Pca2₁ Hf0.5Zr0.5O2 with 6.25% La on cation sites, compensated by vacancies on 1.56% of O sites, (111) thin film under +1% biaxial strain, one quasirandom Hf15Zr15La2O63 supercell | LDA (remark: not checked against measurements) | theoretical band-gap energy (counting any defect levels): 3.46 eV
wurtzite-type AlN with boron substituted on 12.5% and lanthanum on 12.5% of the cation sites, 0 GPa, Al36B6La6N48 quasirandom supercell, single configuration | LDA (remark: the same calculation in HSE06 missed its lab check) | theoretical band-gap energy (counting any defect levels): 2.38 eV
a 5-layer stack of WS2 in AbA BcB CaC AcA CaC stacking, sites lettered from the bottom, anions in capitals | HSE06 on r2SCAN+rVV10 geometries (remark: not checked against measurements) | theoretical band-gap energy: 1.65 eV
polar Pca2₁ ZrO2 with cation-site fractions of 3.12% In and 3.12% Ta, 0 GPa, one Zr30InTaO64 quasirandom supercell, spatially uniform +P to −P switching, cross-plane oxygen motion through Pbcm | HSE06 on r2SCAN+rVV10 geometries | theoretical band-gap energy (at the transition state): 5.30 eV
P21/c-phase Hf0.5Zr0.5O2 doped with lanthanum (6.25% of cations), with oxygen vacancies on 1.56% of oxygen sites for charge compensation and on another 3.12% without compensation, 0 GPa, Hf15Zr15La2O61 quasirandom supercell, single configuration | HSE06 (remark: not checked against measurements) | theoretical band-gap energy (counting any defect levels): 1.30 eV
B1-phase ZnO with Mg occupying 58.3% of cation sites, 0 GPa, Mg28Zn20O48 quasirandom supercell, single configuration | HSE06 on r2SCAN+rVV10 geometries (remark: this method missed its lab check) | theoretical band-gap energy (counting any defect levels): 4.33 eV
Er-doped monoclinic HfO2 (P21/c) with Er on 6.25% of cation sites and charge-compensating vacancies on 1.56% of O sites, 0 GPa, Hf30Er2O63 quasirandom supercell, single configuration | HSE06 on r2SCAN+rVV10 geometries (remark: not checked against measurements; 4f levels left out) | theoretical band-gap energy (counting any defect levels): 5.33 eV
rutile-type TiO2 with 2 La and 1 Mo substituted on the Ti sublattice per 8-formula-unit cell, relaxed to zero stress, lowest-energy configuration sampled, SG P1 | HSE06 on r2SCAN+rVV10 geometries (remark: not checked against measurements; the rutile cell is partly reconstructed) | theoretical band-gap energy: 3.75 eV
wurtzite-type GaN with magnesium substituted on 4.17% and hafnium on 4.17% of the cation sites, 0 GPa, Ga44Mg2Hf2N48 quasirandom supercell, single configuration | r2SCAN (remark: the same calculation in HSE06 missed its lab check) | theoretical band-gap energy (counting any defect levels): 2.38 eV
aluminum-doped tetragonal Hf0.5Zr0.5O2 (space group P42/nmc) with Al on 6.25% of its cation sites and compensating vacancies on 1.56% of its O sites, in-plane cell vectors of the polar phase's (111) plane scaled by -1% biaxial strain, own orientation of lowest energy, one special quasi-random Hf15Zr15Al2O63 cell | HSE06 on r2SCAN+rVV10 geometries (remark: not checked against measurements; the tetragonal cell is distorted, and is tetragonal only on average) | theoretical band-gap energy (counting any defect levels): 5.69 eV
wurtzite-type AlN with zinc substituted on 8.33% and titanium on 8.33% of the cation sites, (0001) thin film under +3% biaxial strain, one quasirandom Al40Zn4Ti4N48 supercell | LDA (remark: the same calculation in HSE06 missed its lab check) | theoretical band-gap energy (counting any defect levels): 1.61 eV
w-AlN with a 180° domain wall on (11-20), armchair-type inversion domain boundary, (0001) biaxial strain +2% | r2SCAN+rVV10 (remark: not checked against measurements; small changes of the gap are unreliable) | theoretical band-gap energy (of a single domain, on the supercell's k-mesh): 4.47 eV | theoretical band-gap energy (with the walls, on the supercell's k-mesh): 4.35 eV | VBM position relative to the single-domain VBM: 0.09 eV | conduction-band edge shift relative to a single domain: -0.03 eV
wurtzite Al0.83Sc0.17N with compensating vacancies on 4.17% of the cation sites and compensating vacancies on 4.17% of the N sites, stress-free, one quasi-random Al38Sc8N46 cell | HSE06 on r2SCAN+rVV10 geometries (remark: this method missed its lab check) | theoretical band-gap energy (counting any defect levels): 1.83 eV
h-BN-like bulk AlN (layers kept flat) with 6.25% of the cations replaced by Zn and 2.08% of the N atoms removed for charge compensation, 0 GPa, Al45Zn3N47 quasirandom supercell, single configuration | LDA (remark: the same calculation in HSE06 missed its lab check) | theoretical band-gap energy (counting any defect levels): 1.18 eV
zinc blende ZnO with Ca on 8.33% of the cation sites, stress-free, one quasi-random Zn44Ca4O48 cell | LDA (remark: the same calculation in HSE06 missed its lab check) | theoretical band-gap energy (counting any defect levels): 0.96 eV
wurtzite GaN doped with 8.33% Yb on the cation sites, 0 GPa, Ga44Yb4N48 quasirandom supercell, single configuration | LDA (remark: the same calculation in HSE06 missed its lab check; 4f levels left out) | theoretical band-gap energy (counting any defect levels): 2.17 eV
monoclinic (P21/c) ZrO2 with Y on 12.5% of the cation sites and compensating vacancies on 3.12% of the O sites, clamped to the polar phase's (111) plane at +2% biaxial strain, in its own lowest orientation, one quasi-random Zr28Y4O62 cell | r2SCAN (remark: not checked against measurements) | theoretical band-gap energy (counting any defect levels): 4.05 eV
polar orthorhombic (space group No. 29) ZrO2 co-substituted with Al (3.12% of cation sites) and Y (3.12% of cation sites) plus compensating O-site vacancies (1.56% of O sites), zero external stress, single Zr30AlYO63 SQS cell, concerted ferroelectric switching via tetragonal geometry | HSE06 on r2SCAN+rVV10 geometries | theoretical band-gap energy (at the transition state): 5.45 eV
Sr-doped monoclinic ZrO2 (P21/c) with Sr on 3.12% of cation sites and charge-compensating vacancies on 1.56% of O sites, in-plane cell vectors of the polar phase's (001) plane scaled by 0% biaxial strain, own orientation of lowest energy, one special quasi-random Zr31SrO63 cell | PBEsol (remark: not checked against measurements) | theoretical band-gap energy (counting any defect levels): 3.66 eV
layered hexagonal (held flat) Al0.75Sc0.25N with Mg on 18.8% of the cation sites and compensating vacancies on 6.25% of the N sites, stress-free, one quasi-random Al27Sc12Mg9N45 cell | LDA (remark: the same calculation in HSE06 missed its lab check) | theoretical band-gap energy (counting any defect levels): 0.74 eV
polar orthorhombic Hf0.5Zr0.5O2 with Ge substituting for 6.25% of the cations, in-plane cell vectors of the polar phase's (111) plane scaled by +2% biaxial strain, own orientation of lowest energy, one special quasi-random Hf15Zr15Ge2O64 cell | LDA (remark: not checked against measurements) | theoretical band-gap energy (counting any defect levels): 3.79 eV
gallium-doped tetragonal Hf0.5Zr0.5O2 (space group P42/nmc) with Ga on 6.25% of its cation sites and compensating vacancies on 1.56% of its O sites, in-plane cell vectors of the polar phase's (111) plane scaled by -2% biaxial strain, own orientation of lowest energy, one special quasi-random Hf15Zr15Ga2O63 cell | HSE06 on r2SCAN+rVV10 geometries (remark: not checked against measurements; the tetragonal cell is distorted, and is tetragonal only on average) | theoretical band-gap energy (counting any defect levels): 5.69 eV
wurtzite-type GaN with calcium substituted on 12.5% and tin on 12.5% of the cation sites, 0 GPa, Ga36Ca6Sn6N48 quasirandom supercell, single configuration | r2SCAN+rVV10 (remark: the same calculation in HSE06 missed its lab check) | theoretical band-gap energy (counting any defect levels): 0.83 eV
tetragonal (P42/nmc) ZrO2 with Y on 6.25% of the cation sites and compensating vacancies on 1.56% of the O sites, clamped to the polar phase's (111) plane at +2% biaxial strain, in its own lowest orientation, one quasi-random Zr30Y2O63 cell | HSE06 on r2SCAN+rVV10 geometries (remark: not checked against measurements; the tetragonal cell is distorted, and is tetragonal only on average) | theoretical band-gap energy (counting any defect levels): 5.61 eV